monoclinic ordered SrZr0.5Ti0.5O3 in #12, -0.8% equibiaxial strain in (001) by r2SCAN+D3(BJ)-ATM -> static εr 59.4
tetragonal Co1 Fe1 Pt2 in #123 by DFT-PBEsol -> D(E) averaged from about 0.4 eV below to about 0.4 eV above EF 0.872 states/eV per atom, electron spin polarization in an energy window around EF -38.17 %, frequency of the highest optical mode at Γ in the computed cell 257.8 cm^-1, maximum local spin moment 3.025 Bohr magnetons
rhombohedral Mo1 N3 Ta2 in #155 by HSE12s -> longitudinal wave velocity of the polycrystalline aggregate 7.247 km s⁻¹, aggregate shear-wave velocity VS 4.196 km s⁻¹, θD from elastic constants 636.4 K
NiRu2 in P-3m1, on the lattice of NiCu2 by DFT-HSE06 -> calculated band gap 0.00 eV
tetragonal ordered Sc0.5In0.5N in #129 by PET-OMAD-S (machine-learned potential) -> B0 183 GPa
tetragonal Mo2 Ni1 in #140 by EAM (force field) -> Hill shear modulus 128.1 GPa, polycrystalline Young's modulus (Hill) 327.9 GPa, elastic modulus C11 418.5 GPa, elastic modulus C12 186.6 GPa, elastic modulus C13 163.8 GPa, elastic modulus C33 375.3 GPa
tetragonal Cu1 Ir1 Li4 in #97 by LAK (remark: doubtful: it includes the strain energy of another functional's geometry) -> formation energy from the elements -0.05 eV/atom
rhombohedral ordered In0.75Ga0.25P0.25Sb0.75 in #160 by r2SCAN+D4 -> formation energy from the elements -0.21 eV/atom
tetragonal In1 Pb1 in #123 by DFT-PBEsol (remark: without LO-TO splitting) -> maximum zone-center phonon frequency (no LO-TO splitting) 97 cm^-1
rhombohedral Au1 In4 Sb5 in #160 by PET-OMat-S (machine-learned potential) -> volume per atom 35.0 A^3/atom
tetragonal Cd1 N2 Si1 in #122, -2.25% biaxial (001) strain at constant perpendicular cell length by vdW-DF2 -> ΔE vs. the undeformed cell 15.26 meV atom⁻¹, average in-plane stress (tensile positive) -8.876 GPa
hexagonal Ba1 Zn5 in #191 by PET-OMat-S (machine-learned potential) -> formation energy from the elements -0.14 eV/atom
orthorhombic ordered Cs2CdSn0.5Si0.5 in #38, with the lattice vectors of Cs4Zn2SnSi by PET-OMat-S (machine-learned potential) -> lowest optical phonon frequency at Γ (imaginary shown as negative) 33.64 cm^-1
rhombohedral ordered ScSe0.5S0.5 in #166 by DFT-HSE06 -> elastic modulus C13 64.23 GPa, elastic modulus C33 165.4 GPa, elastic modulus C44 71.52 GPa, isotropic Poisson ratio (VRH) 0.294, longitudinal wave velocity of the polycrystalline aggregate 5.995 km s⁻¹, aggregate shear-wave velocity VS 3.240 km s⁻¹
tetragonal Ag1 Cu1 Sb1 in #129 by DFT-HSE06 -> volume per atom 19.0 A^3/atom
NbFeCoSi in F-43m by BEEF-vdW -> formation energy from the elements -0.39 eV/atom